{"formula": "MnFeRhGa", "sg": "P-4m2, tetragonal", "xc": "r2SCAN", "Fe magnetic moment [μB]": 2.48, "Rh magnetic moment [μB]": 0.05}
{"formula": "FePd4Cu5", "sg": "P4/mmm, tetragonal", "xc": "r2SCAN", "Fe magnetic moment [μB]": 3.17}
{"formula": "ScHfNiRu", "sg": "F-43m, cubic", "xc": "r2SCAN", "Ni magnetic moment [μB]": 0.16, "Ru magnetic moment [μB]": 0.05}
{"formula": "LiAc2MnO6", "sg": "Fm-3m, cubic", "xc": "r²SCAN+U", "Mn magnetic moment [μB]": 2.56, "O magnetic moment [μB]": -0.15}
{"formula": "CoNi6Al", "sg": "P4/mmm, tetragonal", "xc": "r2SCAN", "Co magnetic moment [μB]": 2.10, "Al magnetic moment [μB]": -0.04}
{"formula": "MnFeCuGe2", "sg": "Pmma, orthorhombic", "xc": "r2SCAN", "Mn magnetic moment [μB]": 2.78, "Fe magnetic moment [μB]": 2.32}
{"formula": "Ca5Zn2In", "sg": "I4/mcm, tetragonal", "xc": "r2SCAN", "In magnetic moment [μB]": 0.09}
{"formula": "InCrSnF6", "sg": "P3m1, trigonal", "xc": "r²SCAN+U+rVV10", "Cr magnetic moment [μB]": 2.39}